Simulation summary

With r2SCAN+rVV10//rev-vdW-DF2, we obtain for TiNI(ads) on TiN(100) with N/Ti termination (remark: the same calculation in rev-vdW-DF2 missed its lab check) a formation energy relative to Ti(s), HI(g), NH3(g) and H2(g) of -2.15 eV.

Calculations on substitutional F on the O site in amorphous In-Zn-O (In:Zn = 2:1) (site: O, original bonds: In 2.13/2.17/2.18/2.24 Å, Fermi level: CBM, reference states: ½F2 and ½O2) with HISS (remark: a learned potential made the glass; not checked against measurements; one site in one model) yield a defect formation energy, q = +1 of -1.23 eV.